DFT results

1. Si(111) with one H bonded to every outermost Si atom, etch step (*Si)2SiBr2 + Br(g) → (*Si)SiBr3 + *Si• (Br• breaking the Si-Si back bond; once the site has reacted with 1 HBr), in-plane supercell area: 1.15 nm2: HSE06-D3(BJ)//r2SCAN+rVV10 with a ωB97M-V cluster correction (remark: not checked against measurements; the path was followed in a higher electronic state; without the halogen atom's spin-orbit coupling) E(product) − E(separated reactants) -0.93 eV
2. the reaction SiI2OC(CH3)(CHC(CH3)(O))* → acac* + SiI2* on Si-terminated CoSi2(111), acac: acetylacetonate: r2SCAN+rVV10//rev-vdW-DF2 (remark: not checked against measurements) ΔE_r (each adsorbed species calculated separately) 0.64 eV
3. H-containing amorphous SiOCN (11 at.% H, simulated as Si40O40N18C10H14), reaction Si-N + HCl → Si-Cl + H-N of one molecule with one Si-N bond, lowest value found among bonds of this type: r2SCAN+rVV10 (remark: this method missed its lab check on reaction energies; the glass is a bond-switching model) reaction energy ΔE referenced to the isolated molecule and the bare glass, negative if favorable -1.14 eV
4. surface step CHC* ⟶ CH* + C* on the silicon-terminated (112) facet of tetragonal MoSi2: optB88-vdW//rev-vdW-DF2 (remark: not checked against measurements; the surface itself rearranges) ΔE_r (each adsorbed species calculated separately) 0.55 eV
5. OSiO* → SiO* + O* step on the Al-terminated γ-TiAl(110) slab: r2SCAN+rVV10//rev-vdW-DF2 (remark: not checked against measurements; the slab's lower magnetic state isn't used) ΔE_r (each adsorbed species calculated separately) -0.37 eV
6. c-[C(CH2)CHCHCHCH]* + O* → c-[C(CH)CHCHCHCH]* + OH* on Ir(211): rev-vdW-DF2 (remark: not checked against measurements) ΔE_r (each adsorbed species calculated separately) 0.43 eV
7. elementary step Al(CH3CH(CH2)CH3)2(Me-amd)* → Al(CH3CH(CH2)CH3)2* + Me-amd* on the mixed Al/Ir termination of IrAl(110), Me-amd: N,N'-dimethylacetamidinate: optB88-vdW//rev-vdW-DF2 (remark: this method puts whole depositions too far uphill) ΔE_r (each adsorbed species calculated separately) -0.06 eV
8. the reaction NH2N* → NH2* + N* on Ru(0001): rev-vdW-DF2 (remark: not checked against measurements) ΔE_r (each adsorbed species calculated separately) -1.59 eV
9. reaction RhCp(CO)2* → Rh(CO)2* + (Cp)* on Rh(211): RPBE//rev-vdW-DF2 (remark: this method puts whole depositions too far uphill; a bond is so stretched that an adsorbate may be little more than its pieces) ΔE_r (each adsorbed species calculated separately) -0.25 eV
10. amorphous HfO2 with 6.7 OH per nm², reaction ZrCp(NMe2)3 → Zr(C5H5)(NMe2)2* + NMe2* (ZrCp(NMe2)3 = (cyclopentadienyl)tris(dimethylamido)zirconium), 1.19 nm² cell: r2SCAN+rVV10 (remark: not checked against measurements; one patch of a glass that a learned potential made) reaction energy from the separated reactants to the adsorbed products -0.51 eV
11. reaction CH2C* + O* → CHC* + OH* on the Mo(110) surface: rev-vdW-DF2 (remark: not checked against measurements) ΔE_r (each adsorbed species calculated separately) 0.17 eV
12. H-covered 4H-SiC(0001) with bilayer steps, apart from the reacting sites, reaction H(g) + SiH2Cl* → SiH2* + HCl(g) (abstraction by a radical) at a surface C atom at a step's edge, neighbouring C atom carrying H, lateral cell area 2.62 nm²: ωB97M-V//r2SCAN+rVV10 (remark: not checked against measurements; other bonds change too) ΔE_rxn from the separated reactants to the separated products -0.04 eV
13. Si2Cl6(ads) → SiCl2SiCl3(ads) + Cl(ads) on Si-terminated C54-phase TiSi2(111): r2SCAN+rVV10//rev-vdW-DF2 (remark: not checked against measurements) ΔE_r (each adsorbed species calculated separately) -0.83 eV
14. reaction HMe-amd* → Me-amd* + H* on Co/Si-terminated CoSi(100), HMe-amd: N,N'-dimethylacetamidine, Me-amd: N,N'-dimethylacetamidinate: r2SCAN+rVV10//rev-vdW-DF2 (remark: not checked against measurements; the slab's lower magnetic state isn't used) ΔE_r (each adsorbed species calculated separately) -0.48 eV
15. a-Al2O3 with a surface OH coverage of 7.2 per nm², reaction O-H* + SiHCl3 → O-SiHCl2* + HCl, 1.11 nm² periodic slab model: r2SCAN+rVV10 (remark: not checked against measurements; one patch of a glass that a learned potential made; other bonds change too; the slab has a lower form) reaction energy from the separated reactants to the adsorbed products -1.46 eV, ΔE_rxn (separated reactants → separated products) -1.02 eV, energy required to desorb the gaseous product 0.45 eV
16. clean Si(001)-2×1, strained by −3.0% in its plane, reaction Pb (adatom) + Si (top layer) → Pb (top layer) + Si (adatom) (an adatom's exchange into the top layer), 2.22 nm² cell: rev-vdW-DF2//r2SCAN+rVV10 (remark: not checked against measurements) reaction energy 0.42 eV
17. reaction CH2N* → HCN* + H* on Ru/Si-terminated CsCl-type RuSi(110): r2SCAN+rVV10//rev-vdW-DF2 (remark: not checked against measurements) ΔE_r (each adsorbed species calculated separately) 1.23 eV
18. amorphous Si3N4 with 4.3 NH2 and 4.3 NH per 100 Å² of surface, reaction N-H* + Hf(OtBu)4 → N-Hf(OtBu)3* + tBuOH (Hf(OtBu)4 = tetrakis(tert-butoxo)hafnium), 2.33 nm² periodic slab model: rev-vdW-DF2//r2SCAN+rVV10 (remark: not checked against measurements; its edge-sharing tetrahedra may be unusually reactive; one patch of a glass that a learned potential made; the slab has a lower form) reaction energy from the separated reactants to the adsorbed products -0.96 eV, ΔE_rxn (separated reactants → separated products) -0.39 eV, energy required to desorb the gaseous product 0.57 eV
19. dissociation of CH3C(CH3)N* into CH3C(CH2)N* and H* on N-terminated ε-TaN(10-11): rev-vdW-DF2 (remark: not checked against measurements) ΔE_r (each adsorbed species calculated separately) -1.12 eV
20. amorphous SiO2 with 4.1 OH per nm², reaction O-[C6H12BO2]* + MoO2Cl2 → O-MoOCl2(O[C6H12BO2])* at a full inhibitor layer of pinacolborane (bound by HBpin + H* → BC6H12O2* + H2; 2.8 per nm²), 1.45 nm² cell: r2SCAN+rVV10 (remark: not checked against measurements; one patch of a glass that a learned potential made; the reference layer relaxed to a lower form; the slab has a lower form) reaction energy from the separated reactants to the adsorbed products -0.23 eV
21. surface decomposition of CH3CH2CH2* to CH3CH2CH* + H* on the Al termination of Al3Ta(110): optB88-vdW//rev-vdW-DF2 (remark: not checked against measurements) ΔE_r (each adsorbed species calculated separately) 0.57 eV
22. the reaction Mo(NH3)I* → MoI* + NH3* on Mo/N-terminated β-Mo2N(001): RPBE//rev-vdW-DF2 (remark: this method puts whole depositions too far uphill; the program warned about an electronic state) ΔE_r (each adsorbed species calculated separately) 0.27 eV
23. amorphous SiCN:H dielectric whose H atomic fraction is 39% (represented by Si36N22C28H54), reaction Si-N + HF → Si-F + H-N of one molecule with one Si-N bond, at one 1.77 Å bond picked for a low transition state, with the attacked Si bonded to 1 H and 3 N, and the leaving N to 1 H and 2 Si at angles of 114° and 126° to the bond: PBE0-D3(BJ) on r2SCAN+rVV10 geometries (remark: the same calculation in r2SCAN+rVV10 missed its lab check on reaction energies; the glass is a bond-switching model) reaction energy ΔE referenced to the isolated molecule and the bare glass, negative if favorable -1.04 eV
24. Cu2O(100) with 5.6×10¹⁴ cm⁻² bridging OH (copper native oxide model), reaction Ru(C6H6)(chd) → C12H13Ru* + H* (by C-H scission, and then H2O leaves to the gas, taking the surface's OH with it; Ru(C6H6)(chd) = (benzene)(1,3-cyclohexadiene)ruthenium), 1.43 nm² periodic slab model: r2SCAN+rVV10 (remark: not checked against measurements) reaction energy to the adsorbed products relative to the separated reactants (annealed surface) -0.97 eV, reaction energy between isolated reactants and isolated products, surface annealed -0.25 eV, energy required to desorb the gaseous product 0.72 eV
25. glassy Ta3N5, reaction Ta-N + HF → Ta-F + H-N of one molecule with one Ta-N bond, on average for 3 bonds taken as representative: rev-vdW-DF2 on r2SCAN+rVV10 geometries (remark: the same calculation in r2SCAN+rVV10 missed its lab check on reaction energies; a learned potential made the glass; the search is unsure in glasses with a metal; many such bonds gave no path; at some sites the attacked bond doesn't fully break; at some sites the search may have missed a lower form) reaction energy ΔE referenced to the isolated molecule and the bare glass, negative if favorable 0.00 eV
26. Br-covered Nb(110) (3.3 Br atoms per nm² on the terrace), etch step *NbBr3 + *Br → NbBr4(g) (the Nb is an adatom, and takes Br from the terrace), in-plane supercell area: 1.23 nm2: RPBE//r2SCAN+rVV10 (remark: not checked against measurements; other bonds change too) ΔE to the adsorbed final state, prior to desorption 0.30 eV
27. hydroxylated ZrO2(-111) in the monoclinic phase, with 4.5 bridging OH/nm², reaction O-H* + HfCl4 → O-HfCl3* + HCl at a full inhibitor layer of bis(dimethylamino)dimethylsilane (bound by SiMe2(NMe2)2 + H* → SiC4H12N* + C2H7N; 2.3 per nm²), 1.33 nm² periodic slab model: r2SCAN+rVV10 (remark: not checked against measurements; other bonds change too; the reference layer relaxed to a lower form) ΔE_rxn (separated reactants → separated products) 1.95 eV
28. bare amorphous InGaZnO4, reaction Hf(NMe2)3* → Hf(NMe2)2* + NMe2* (further dissociation; following Hf(NMe2)4 → Hf(NMe2)3* + NMe2*; the grafted Hf is bonded to two O of the surface), 1.16 nm² simulation cell: rev-vdW-DF2//r2SCAN+rVV10 (remark: not checked against measurements; one patch of a glass that a learned potential made; the initial surface has a lower form) reaction energy to the product, at the best site found -1.05 eV
29. the reaction HCN* → CH* + N* on Si-terminated MnP-type RhSi(011) (axes b < a < c): RPBE//rev-vdW-DF2 (remark: not checked against measurements) ΔE_r (each adsorbed species calculated separately) 1.39 eV
30. SiHF2(a) → SiHF(a) + F(a) on the W(110) facet: optB88-vdW//rev-vdW-DF2 (remark: not checked against measurements) ΔE_r (each adsorbed species calculated separately) -0.05 eV
31. amorphous Si-O-C network in which 9% of the atoms are C and none are H (model stoichiometry Si42C10O64), reaction Si-C + NH3 → Si-NH2 + H-C of one molecule with one Si-C bond, local environment of one typical 1.97 Å bond: 3 O and 1 C around the attacked Si, 4 Si around the leaving C, whose remaining bonds make 100°, 110° and 111° with that bond: rev-vdW-DF2 on r2SCAN+rVV10 geometries (remark: the same calculation in r2SCAN+rVV10 missed its lab check on reaction energies; the glass is a bond-switching model; other bonds change too) reaction energy ΔE referenced to the isolated molecule and the bare glass, negative if favorable 0.37 eV
32. *COOH decomposition to *CO + *OH over the Ni/Si-terminated (010) facet of NiSi (lattice constants b < a < c): r2SCAN+rVV10//rev-vdW-DF2 (remark: not checked against measurements) ΔE_r (each adsorbed species calculated separately) -0.67 eV